First-principles data

Crystal; System; Functional; Remark; Thermodynamic transition level ε(-1/-2) relative to the 4H-SiC valence band maximum [eV]; Depth of the -1/-2 charge transition level below the conduction band edge of 4H-SiC [eV]; Defect level (-1/-2) above E_V of a-SiO2 [eV]; E_c − E(-1/-2), amorphous SiO2 [eV]
missing C atom near the SiO2/4H-SiC(1-100) interface; site coordinated to 4 Si in the 4H-SiC layer, at a distance of 3.8 Å from interface 2; DFT-HSE06; "one site in one model; this method missed its lab check"; 2.72; 0.42; 5.21; 2.26